HSE run on orthorhombic MnCuO3F [Imma] finished: largest sphere-integrated Mn moment magnitude = 2.56 Bohr magnetons
HSE run on trigonal TcLu2Ba3O9 [P-3m1] finished: largest sphere-integrated Tc moment magnitude = 0.54 Bohr magnetons
r2SCAN+rVV10 run on monoclinic Bi2Ag2K3Rb [Pm] finished: shortest Ag–Bi distance = 2.77 Å, shortest K–Bi distance = 3.60 Å, nearest-neighbour spacing d(K–K) = 3.68 Å, shortest Rb–Bi distance = 3.69 Å
r²SCAN run on rhombohedral In2Au4ScLa [R-3m] finished: elastic constant C11 = 144 GPa, elastic constant C12 = 77.6 GPa, elastic constant C13 = 74.5 GPa, elastic constant C33 = 95.5 GPa, elastic constant C44 = 21.9 GPa, elastic constant C14 = -12.1 GPa
r2SCAN+rVV10 run on orthorhombic C6H2CaO4S [Pbcm] finished: mean Bader atomic volume of calcium = 12.4 Å³, mean Bader atomic volume of hydrogen = 5.7 Å³, mean Bader atomic volume of carbon = 8.5 Å³, mean Bader atomic volume of oxygen = 17.3 Å³, mean Bader atomic volume of sulfur = 20.3 Å³
r2SCAN+rVV10 run on orthorhombic C11H10N4O [Aea2] finished: electron effective mass me* along the c direction = 3.3 m_e, electron mass parallel to the b-axis = 4.1 m_e, electron effective mass me* along the a direction = 4.6 m_e
r2SCAN+rVV10 run on Rb2NaUSe4 [P2/m] finished: calculated smallest direct gap = 1.01 eV, calculated SOC-corrected band gap = 0.80 eV
r2SCAN+rVV10 run on KNpSnBr6 [P-31c] finished: energy above hull (E_hull) = 62 meV atom⁻¹, cohesive energy of the solid = 3.56 eV atom⁻¹, crystal density = 4.33 g cm⁻³, SOC-corrected formation energy = -1.511 eV atom⁻¹
HSE run on orthorhombic OsURbO6 [Imma] finished: calculated smallest direct gap = 1.72 eV
HSE run on VSb4O12 [P1] finished: calculated SOC-corrected band gap = 2.83 eV
r2SCAN+U run on tetragonal VLi2F6 [P42/mnm] finished: energy offset ΔE to the next same-spin valence band = 0.00 eV, ΔE to VB top of opposite spin = 2.32 eV
r²SCAN run on triclinic Ca3C3S [P1] finished: elastic constant C44 = 61.7 GPa, elastic constant C55 = 38.7 GPa, elastic constant C66 = 22.3 GPa, elastic constant C14 = 3.4 GPa, elastic constant C15 = -4.3 GPa, elastic constant C16 = 20.4 GPa
r2SCAN+U+rVV10 shifted to the HSE06 gap run on NiICl [C2/m] finished: calculated absorption onset relative to the band gap = 0.68 eV, energy at which direct absorption first reaches 10 per micrometre = 3.31 eV, coefficient of direct absorption for 589 nm light = 0.00 per μm, ideal solar cell efficiency η (thickness L = 0.5 μm, direct absorption) = 4.1 %
r²SCAN run on tetragonal beryllium sulfide [P42/mnm] finished: elastic constant C11 = 136 GPa, elastic constant C12 = 67.0 GPa, elastic constant C13 = 51.8 GPa, elastic constant C33 = 201 GPa, elastic constant C44 = 57.3 GPa, elastic constant C66 = 39.8 GPa
r²SCAN run on trigonal PdFrAtO6 [P312] finished: shortest Pd–O distance = 1.99 Å, shortest At–O distance = 2.03 Å, shortest Fr–O distance = 3.10 Å
r2SCAN+rVV10 run on monoclinic AlBiS3 [P21/c] finished: Pugh's ratio B/G = 1.46, longitudinal speed of sound = 3.42 km s⁻¹, sound velocity vT (shear mode) = 2.04 km s⁻¹, Debye velocity = 2.26 km s⁻¹, Debye characteristic temperature = 235 K, κ_min = 0.51 W m-1 K-1